When TiSiC2 (P3m1) (+1.5% uniaxial strain along [1-100]) is calculated with r²SCAN, the mean transverse strain ε_trans is -0.331 %. We ran GGA-PBEsol on anatase O2Ti (No. 141) (-1.2% axial strain in the [001] direction) and found that its mean transverse strain ε_trans is 0.349 %. We ran GGA-PBEsol on Mg6S7Zn (No. 166) (-1% axial strain in the [0001] direction) and found that its mean transverse strain ε_trans is 0.232 %. When Ga2Sr (No. 191) (-4.5% axial strain in the [1-100] direction) is calculated with r²SCAN, the mean transverse strain ε_trans is 0.768 %.